Calculated properties

| crystal | space group | system | method | remark | ⁶⁹Ga A-tensor eigenvalue of least magnitude [MHz] | ⁶⁹Ga A-tensor eigenvalue of intermediate magnitude [MHz] | largest-magnitude principal value of the ⁶⁹Ga hyperfine tensor [MHz] |
|---|---|---|---|---|---|---|---|
| wurtzite GaN | P63mc | Ge at the Ga position next to a vacancy on the N sublattice, charge +1, spin 1/2, about C3v symmetry, nucleus: Ga with 3 N at 1.94 Å, 3.19 Å from the atom with the most spin, mean of 3 alike | HSE06 | the isotropic part lacks core polarization | 259 | 260 | 309 |